Calculated properties

F_ads on the S surface of free-standing monolayer 2H-WSSe (Janus) by HSE06 (remark: such sites, shapes and spins missed their lab check) -> h_F above the outer atomic plane (q = 0) 1.72 Å, Bader charge of the F atom in charge state 0 -0.55 e, total magnetic moment (spin only) in charge state -1 0.0 Bohr magnetons, dNN(F–S), q = -1 2.47 Å, h_F above the outer atomic plane (q = -1) 1.68 Å, Bader charge of the F atom in charge state -1 -0.77 e